Computed values

Crystal; System; Theory; qB(reacting Cl, TS) [e]; qB(reacting As, TS) [e]; qB(reacting H, TS) [e]
otherwise clean GaSb(110) surface; "reaction AsH3(g) + Cl* → AsH2* + HCl(g) (exchange with a surface group; the molecule's H atom bonds to the surface group's Cl atom, and the rest of the molecule stays on the surface) at a surface Ga atom, with an H-terminated Sb neighbour, 1.58 nm² supercell"; r²SCAN+rVV10; -0.35; 0.23; 0.34